Calculations on the gas-phase reaction BCl3 → BCl2 + Cl with a collision-limit estimate on ωB97M-V//PBE0-D3(BJ) with Lindemann falloff (remark: not checked against measurements) yield a log10(k$_{max}$ / s⁻¹) at 300 °C in 100 Pa N$_2$, with k$_{max}$ an upper bound on the rate constant of -32.2.
Calculations on the gas-phase dissociation Ag(MeCp) → Ag + MeCp with r2SCAN-D4//ωB97X-D3(BJ) (remark: not checked against measurements) yield a bond dissociation energy (BDE) at 0 K of 1.37 eV.
Calculations on W-site Nb at an edge dislocation with b ∥ ⟨100⟩ in W (space group Im-3m) (dislocation with b = ⟨100⟩ lying along ⟨011⟩ in the (011) slip plane, defect–image distance 8.9 Å along the line) with r2SCAN on PBEsol geometries (remark: this method missed its lab check) yield a binding energy to the dislocation (positive = attractive) of 0.58 eV.
With r2SCAN+rVV10, we obtain for the etch step (*Ge)2(*SiH)GeH + Br(g) → (*Ge)2(*SiH)Ge• + HBr(g) (Br• taking H) on H-covered Si$_{0.5}$Ge$_{0.5}$(100) surface (2×1, 1 H on each dimer atom) (1.22 nm² supercell) (remark: one random arrangement of the alloy) a change in outward dipole moment per cell after the reaction step and removal of any gaseous product, relative to the surface before the step of -0.02 e Å.
With optB86b-vdW on r2SCAN geometries, we obtain for dissolved Si in Mo (space group Im-3m) (remark: the same calculation in r2SCAN missed its lab check on differences between solutes) an equilibrium vacancy-mechanism diffusion activation energy Q, measured from its lowest-energy site of 4.00 eV.
With transition-state theory on r2SCAN+rVV10, we obtain for HfCl4 adsorbed on a full inhibitor layer of methanesulfonic acid (bound by MeSO3H → CH3SO3* + ½ H2; 5.7 per nm²), less one molecule per cell, on clean Ru(0001) surface (1.57 nm² surface unit cell) (remark: not checked against measurements; a better pose may have been missed; the inhibitors move aside, over an unknown barrier; with estimated vibrations) an activation energy of non-dissociative desorption at 250 °C (Arrhenius) of 1.31 eV, a log10 of the pre-exponential factor for molecular desorption in s⁻¹ at 250 °C of 17.0, a log10 of the molecular desorption rate constant in s⁻¹ at 150 °C of 1.3, a log10 of the molecular desorption rate constant in s⁻¹ at 250 °C of 4.4 and a log10 of the molecular desorption rate constant in s⁻¹ at 350 °C of 6.4.
With HSE06 ΔSCF on r2SCAN+rVV10 geometries, we obtain for a Zn atom (in C2H5Zn; bonded to C, and to 2 O of the surface) of the adsorbed product of the step O-H* + ZnEt2 → O-ZnEt* + C2H6 on hydroxylated wurtzite ZnO(0001) with a bridging OH density of 5.6 × 10¹⁴ cm⁻² (surface coverage 0.92 nm⁻²) (remark: its lab check passed, but had no case like this; the slab has an unscreened polarization field; the slab's own field lowers the top's lines by roughly 0.2 eV against the substrate's; the product may have lower forms) a ΔBE(Zn 2p3/2) vs. the substrate peak of 0.81 eV.
With CCSD(T)//ωB97X-D3(BJ), we obtain for CHBr⁻ formation by electron attachment to gas-phase CH$_2$Br with loss of a neutral hydrogen atom (remark: not checked against measurements) a reaction threshold energy from thermochemistry at 0 K of 2.88 eV.
Calculations on the recoil ejection of H from the surface of α-cristobalite SiO2(101) with 4.9 Si-H per nm² (one trajectory with 4.518 eV imparted along the outward normal to the topmost atom, H, held to the surface by 1 H-Si bond, 1.63 nm² surface cell at 0 K) with r2SCAN molecular dynamics yield a kinetic energy of H along the surface normal at t = 1.93 fs of 3.25 eV, a kinetic energy of H along the surface normal at t = 4.42 fs of 1.54 eV, a kinetic energy of H along the surface normal at t = 8.16 fs of 0.65 eV and a kinetic energy of H along the surface normal at t = 13.55 fs of 0.31 eV.
With r²SCAN, we obtain for hexagonal SiC (4H, P6₃mc) containing 7.6×10²⁰ As atoms/cm³ in place of 1.56% of the Si atoms (periodic array of neutral dopants, site beside 4 C (quasi-cubic), at the undoped r2SCAN lattice, site symmetry 3m) (remark: not checked against measurements; another form is close in energy, and other methods may prefer it) a ⟨d$_{NN}$⟩ around As of 1.930 Å, a distance from As to its closest neighboring atom of 1.929 Å, a max. As NN distance of 1.932 Å, an As off-center displacement of 0.01 Å, an avg. NN bond length of the replaced host atom (undoped) of 1.885 Å and a mean stress-free linear lattice strain of 0.072 %.
With r²SCAN, we obtain for a Zn atom (bonded to 4 O; 3.86 Å from the defect) at interstitial H (charge -1; as H on metal; nearest metals In at 1.8 Å, Zn at 2.3 Å, Zn at 2.6 Å, Zn at 2.7 Å and In at 3.2 Å) in amorphous InZnO_x (In/Zn = 1/1) (remark: such values missed their lab check; a learned potential made the glass; usually not the lowest form at this charge) a ⁶⁷Zn quadrupolar coupling constant C_Q of 38.8 MHz and an asymmetry parameter η of the electric field gradient tensor of 0.27.
With HISS, we obtain for the point defect $\mathrm{Cr_{Al}}$ in sapphire (Al$_2$O$_3$) (total magnetic moment 2 μB for q = +1 and 3 μB for q = 0) a configuration coordinate displacement ΔQ for the +1/0 transition of 0.96 amu^½ Å and a peak atomic displacement for the +1/0 charge-state pair of 0.09 Å.
Calculations on the gas-phase dissociative electron attachment e⁻ + SnCl3(NEt2) → SnCl2(NEt2) + Cl⁻ with PBE0-D3(BJ)//ωB97X-D3(BJ) (remark: not checked against measurements) yield a reaction threshold energy from thermochemistry at 0 K of -0.30 eV.
Calculations on an O atom (bonded to 2 In, 1 Ga and 1 Zn; 3.08 Å from the defect) at an O vacancy (charge 0; the missing O was bonded to 1 Ga and 2 Zn; nearest metals Ga at 1.6 Å, Zn at 1.7 Å, Zn at 1.7 Å, Zn at 3.0 Å and Zn at 3.2 Å) in a-InGaZnO (In:Ga:Zn = 5:1:3) with r²SCAN (remark: such values missed their lab check; a learned potential made the glass) yield a nuclear quadrupole coupling constant C_Q of ¹⁷O of 1.88 MHz and an asymmetry parameter η of the electric field gradient tensor of 0.64.
With PBEsol on HSE06+D3(BJ) geometries, we obtain for the model's 24 Hf atoms bonded to seven O in the amorphous HfO2 in a stack of a-HfO$_2$/ML-WSe$_2$ (remark: atoms' shifts narrowly missed their lab check; one small model of the interface; the frozen core made Hf's shifts 21% too large in test molecules) a mean Hf 4f chemical shift (initial state) from the average binding energy in the bulk-like region of the amorphous HfO$_2$ of 0.07 eV, a minimum Hf 4f binding energy shift without final-state screening, measured from the average line inside the amorphous HfO$_2$ of -0.43 eV and a maximum initial-state Hf 4f core-level shift relative to the mean line inside the amorphous HfO$_2$ of 0.70 eV.
With B2GP-PLYP-D3(BJ)//ωB97X-D3(BJ), we obtain for the gas-phase ion-pair formation e⁻ + ZrCl3(OPh) → ZrCl2(OPh)⁺ + Cl⁻ + e⁻ (remark: not checked against measurements) a reaction threshold energy from thermochemistry at 0 K of 8.60 eV.